Simulation summary

At the HSE06 level, the C<sub>Si</sub>–Sc<sub>Si</sub> pair in 4H-carborundum (space group #186) (4H polytype, charge 0, spin 1/2, on the hexagonal site of Si and the quasi-cubic site of Si, about Cs symmetry, nucleus: C with 1 C at 1.41 Å, 2 Si at 1.91 Å and 1 Sc at 2.23 Å, 3.31 Å from the atom with the most spin) shows a principal ¹³C hyperfine coupling constant of smallest magnitude of 1.68 MHz, a ¹³C hyperfine principal value A<sub>2</sub> (intermediate in magnitude) of 1.90 MHz, a largest-magnitude principal value of the ¹³C hyperfine tensor of 20.4 MHz and a part of the ¹³C hyperfine constant a<sub>iso</sub> due to core-electron spin polarization of -7.15 MHz.

According to HSE06, the O<sub>C</sub>–O<sub>C</sub> pair in cubic diamond (carbon) (charge +1, spin 1/2, about Cs symmetry, nucleus: C with 4 C at 1.47 to 1.55 Å, 1.47 Å from the atom with the most spin, mean of 2 alike) has a principal ¹³C hyperfine coupling constant of smallest magnitude of -26.9 MHz, a ¹³C hyperfine principal value A<sub>2</sub> (intermediate in magnitude) of -29.9 MHz, a largest-magnitude principal value of the ¹³C hyperfine tensor of -30.9 MHz and a part of the ¹³C hyperfine constant a<sub>iso</sub> due to core-electron spin polarization of 3.55 MHz.